| Crystal | Symmetry | Case | Method | Remark | Result |
|---|---|---|---|---|---|
| AlH3 adsorbed on the Ni (111) facet | - | - | detailed balance with unit sticking on optB88-vdW//rev-vdW-DF2 | the same calculation in rev-vdW-DF2 missed its lab check on binding energies | log10(k_d/s⁻¹) for desorption at 200 °C -8.0; log10(k_d/s⁻¹) for desorption at 300 °C -3.8; log10(k_d/s⁻¹) for desorption at 400 °C -0.8 |
| low-density amorphous structure of InGaZnO4 at 4.75 grams per cubic centimetre | - | O atom (bonded to 2 In and 2 Zn; 3.58 Å from the defect) at interstitial H (charge -1; as a hydroxyl; nearest metals Ga at 2.5 Å, Zn at 2.7 Å, In at 2.8 Å, In at 3.1 Å and In at 3.1 Å) | LAK on r2SCAN geometries | such values missed their lab check; a learned potential made the glass; metals trap two of the electrons, and in HSE06 such forms are almost never as stable as charge +1; includes a lasting rearrangement of the glass; the sign means little, as η is near 1 | ¹⁷O quadrupolar coupling constant C_Q -1.84 MHz |
| gas-phase reaction Hf(MeCp)2(CH3)2 + SiH3OH → Hf(OSiH3)(MeCp)(CH3)2 + MeCpH | - | second reactant: a molecular model of a lone silanol, in its smallest model; surface modeled: silica; MeCpH: 1-methylcyclopentadiene | r2SCAN-D4//ωB97X-D3(BJ) | not checked against measurements | 298 K reaction enthalpy -16.3 kJ/mol |
| the reaction CH2C(O)CHC(CH)O* + O* → CH2C(O)CHC(C)O* + OH* on Rh(211) | - | - | harmonic transition-state theory on rev-vdW-DF2 | this method missed its lab check on barriers | log₁₀(k_1/s⁻¹), forward step, per site with θ = 1 for each adsorbed reactant, T = 200 °C -0.7; log₁₀(k_1/s⁻¹), forward step, per site with θ = 1 for each adsorbed reactant, T = 300 °C 1.7; log₁₀(k_1/s⁻¹), forward step, per site with θ = 1 for each adsorbed reactant, T = 400 °C 3.5; log₁₀(k_−1/s⁻¹), reverse step, per site with θ = 1 for each reacting adsorbate, T = 300 °C -1.9 |
| gaseous TaCl5(NCMe)⁻ | - | doublet, anion of: (acetonitrile)pentachlorotantalum | ωB97X-D3(BJ) | - | minimum Ta–Cl distance between central atom and ligand 2.357 Å; center-to-ligand d_max(Ta–Cl) 2.423 Å; Ta–N separation 2.236 Å; smallest chlorine–tantalum–chlorine angle 90 deg; widest angle at tantalum between two Ta–Cl bonds 176 deg; min ∠Cl-Ta-N 81 deg |
| c-boron monoarsenide | - | tin-for-boron substitution, charge state +1, free-carrier scattering neglected | r2SCAN + T-matrix and Boltzmann transport | this method missed its lab check on dopants that give free carriers | k_L (300 K, defect conc. 1e17 cm⁻³) 1420 W/m·K; κ_L at room temperature with 1 × 10¹⁸ defects/cm³ 1190 W/m·K; phonon contribution to the thermal conductivity at room temperature with 1 × 10¹⁹ defects per cm³ 533 W/m·K; lattice contribution to the thermal conductivity at room temperature with 1 × 10²⁰ defects per cm³ 139 W/m·K; κ_lat(300 K) at a defect concentration of 1×10²¹ cm⁻³ 42.6 W/m·K |
| third transition state in the aqueous cleavage of the Si-C bond of SiF3-CH3 (a cluster model of a low-k organosilicate) by HF2⁻ | - | 2 further explicit waters, etchant at 1 mol/L, associative path; at this point: Si-C breaks and H transfer | B3LYP-D4/C-PCM | - | Si-C bond distance (bond to the leaving group) 2.191 Å; modulus of the imaginary frequency ω_i 1275 1/cm |
| gas-phase ion-pair formation e⁻ + TiMeCl3 → TiMeCl2⁺ + Cl⁻ + e⁻ | - | - | PBE0-D3(BJ)//ωB97X-D3(BJ) | not checked against measurements | thermodynamic energy threshold E_thr at 0 K 8.88 eV |
| clean ruthenium (0001) surface | - | tricarbonyl(1,3-cyclohexadiene)ruthenium adsorbed on a full inhibitor layer of (dimethylamino)trimethylsilane (bound by SiMe3(NMe2) → SiC5H14N* + ½ H2; 1.9 per nm²), less one molecule per cell,, simulation cell cross-section 1.57 nm² | transition-state theory on optB88-vdW//r2SCAN+rVV10 | not checked against measurements; the inhibitors move aside, over an unknown barrier; with estimated vibrations | Arrhenius activation energy for molecular desorption (250 °C) 3.40 eV; log10(k_des/s⁻¹) for molecular desorption at 150 °C -19.6; log10(k_des/s⁻¹) for molecular desorption at 250 °C -11.8; log10(k_des/s⁻¹) for molecular desorption at 350 °C -6.6 |
| gas-phase protolysis IrCp(CO)2 + CH3OH → Ir(CH3O)(CO)2 + CpH | - | - | ωB97M-V//ωB97X-D3(BJ) | this method missed its lab check on transition metals' reaction enthalpies | 298 K reaction enthalpy 166.3 kJ/mol; Gibbs free energy of reaction at 100 °C and 1 bar 158.5 kJ/mol; Gibbs free energy of reaction at 200 °C and 1 bar 156.7 kJ/mol; Gibbs free energy of reaction at 300 °C and 1 bar 155.0 kJ/mol; Gibbs free energy of reaction at 400 °C and 1 bar 153.3 kJ/mol |
| ThCr2Si2-type BaRu2As2 | I4/mmm | r²SCAN geometry | r2SCAN | - | ρλ along the a axis at constant λ 23.4 ×10⁻¹⁶ Ω m²; (ρ₀λ)_c, constant mean free path 38.9 ×10⁻¹⁶ Ω m²; ρλ product (constant mean free path, from the direction-averaged conductivity) 26.9 ×10⁻¹⁶ Ω m² |
| Sc-doped wurtzite AlN with Sc on 27.1% of cation sites | - | (0001)-oriented film at -1% biaxial strain, single Al35Sc13N48 special quasirandom structure, monodomain | PBEsol | not checked against measurements | elastic stiffness constant C11 317 GPa; elastic stiffness constant C12 153 GPa; elastic stiffness constant C13 131 GPa; elastic stiffness constant C33 245 GPa; elastic stiffness constant C44 90 GPa |
| gaseous GeF(OH)⁻ | - | doublet, anion of: fluoro(hydroxo)germanium | ωB97X-D3(BJ) | - | Hirshfeld charge on Ge -0.28 e; Hirshfeld charge on F -0.38 e; q_Hirshfeld(OH) -0.34 e; Hirshfeld spin population on the Ge atom 0.88; Hirshfeld spin population on the F atom 0.04; unpaired spin population on the hydroxyl ligand from Hirshfeld analysis 0.08 |
| layered hexagonal GaN alloyed with Sc (41.7% of the cation sublattice), flat layers imposed | - | film constrained in plane to the (0001) net of the wurtzite phase, equibiaxial strain +3%, alloy modeled by one Ga28Sc20N48 SQS | LDA | the same calculation in HSE06 missed its lab check | calculated bandgap energy (counting any defect levels) 1.64 eV |
| splitting of chemisorbed AlH2Br into adsorbed AlHBr and a hydrogen adatom on Al-terminated Al3Ta(110) | - | - | r2SCAN+rVV10//rev-vdW-DF2 | this method puts whole depositions too far uphill | reaction energy E_rxn, non-interacting separate adsorbates 0.77 eV |
| atomic N adsorbed on bare θ-TaN(0001), ending in Ta | - | 1.12 adsorbates per nm² | RPBE | the surface is metastable, as it has a lower form | shortest bond length between an N atom of the adsorbate and an Ta atom of the surface 2.04 Å |